Computed values

r²SCAN run on melt-quenched amorphous 85.7SnO2–9.7Al2O3–4.6In2O3 (mol%) (remark: a learned potential made the glass) finished: εs = 13.0
r²SCAN run on melt-quenched amorphous 15SiO2–85TeO2 (mol%) (remark: a learned potential made the glass) finished: εs = 20.2
r²SCAN run on melt-quenched amorphous Sb39As23Se38 (remark: a learned potential made the glass) finished: εs = 28.5
r²SCAN run on melt-quenched amorphous 52.8TiO2–43.5SrO–3.6Ta2O5 (mol%) (remark: a learned potential made the glass) finished: εs = 17.8
r²SCAN run on melt-quenched amorphous 35.2Ta2O5–43.8HfO2–16.4Sc2O3–4.7La2O3 (mol%) (remark: a learned potential made the glass) finished: εs = 19.7
r²SCAN run on melt-quenched amorphous 70.9Al2O3–10.9La2O3–18.2SrO (mol%) (remark: a learned potential made the glass) finished: εs = 11.0
r²SCAN run on melt-quenched amorphous 66Al2O3–20Lu2O3–14La2O3 (mol%) (remark: a learned potential made the glass) finished: εs = 12.3
r²SCAN run on melt-quenched amorphous 47.9TiO2–19.8Al2O3–32.3HfO2 (mol%) (remark: a learned potential made the glass) finished: εs = 17.5
r²SCAN run on melt-quenched amorphous Hf0.57Al0.26Ba0.17O1.48N0.146 (remark: a learned potential made the glass) finished: εs = 14.8
r²SCAN run on amorphous Sb17As6Se57Te20 (remark: a learned potential made the glass) finished: εs = 20.8
r²SCAN run on melt-quenched amorphous Al0.4Si0.4Ca0.2O1.011N0.393 (remark: a learned potential made the glass) finished: εs = 8.57
r²SCAN run on melt-quenched amorphous As21Se79 (remark: a learned potential made the glass) finished: εs = 8.81